First-principles data

DFT (r2SCAN) run on Er2ZnS4 (Pnma) finished: shear modulus = 32.2 GPa, Young's modulus = 84.2 GPa, Poisson ratio = 0.31, density = 5.37 g/cm³, hydrostatic bulk modulus = 73.7 GPa, universal anisotropy index = 0.03